Compound & Space group & System & Theory & Volume [A^3/atom] \\
\hline
Ti$_2$ZnN MAX phase & - & (0001)-plane biaxial strain: +2% & CHGNet 0.3.0 (machine-learned potential) & 13.4 \\
tetragonal Ag1 Ba1 Ge1 Na1 S4 & I$\bar{4}$, tetragonal & - & SCAN+rVV10 & 23.9 \\
trigonal Ba2 Co1 O2 S2 Zn1 & P3m1, trigonal & - & BEEF-vdW & 21.9 \\
monoclinic Cd3 S1 Sn1 Te3 & Cm, monoclinic & - & PBEsol & 29.3 \\